Calculated properties

IrNiLa2 (P21/m, monoclinic) by DFT (r2SCAN) -> second-order elastic constant C46 5.3 GPa
Pt5Sc2Si3 (Cmc21, orthorhombic) by DFT (r2SCAN) -> shortest Pt–Si distance 2.34 Å, shortest Sc–Pt distance 2.83 Å
V2S3 (C2/c, monoclinic) by DFT (r2SCAN) -> ΔHf -1.21 eV per atom
CeNa2N2 (P-3m1, trigonal) by r²SCAN+rVV10 -> splitting of the top two valence bands 0.55 eV
HfLa2Cs2S6 (C2/m, monoclinic) by r²SCAN+rVV10 -> computed direct gap Eg^dir 2.66 eV, computed Eg^SOC 2.59 eV
NbYC2 (Pnma, orthorhombic) by DFT (r2SCAN) -> Drude plasma frequency 2.83 eV, Fermi velocity vF (rms) 3.99 ×10⁵ m/s, ρ0λ product 26.3 ×10⁻¹⁶ Ω m², smallest principal plasma frequency 2.39 eV, maximum Drude plasma frequency 3.49 eV, ρλ product along the best axis 19.5 ×10⁻¹⁶ Ω m²
CsKVCl6 (Cm) by r²SCAN+U+rVV10 -> principal component of the electric field gradient at the cesium site 3.89 ×10²¹ V/m², Cs quadrupolar asymmetry parameter ηQ 0.68, size of the Cs NMR quadrupolar coupling CQ 0.322 MHz, Cs NQR frequency ν_NQR (highest line) 0.066 MHz, principal component of the electric field gradient at the potassium site 0.42 ×10²¹ V/m², K quadrupolar asymmetry parameter ηQ 0.75
CeLiCl5 (C2/c, monoclinic) by r²SCAN+rVV10 shifted to the HSE06 gap -> RI at 589 nm (vibration direction 57° from a) 1.86, real part of the refractive index for E ∥ b at 589 nm 1.96, RI at 589 nm (29° from the c axis) 1.98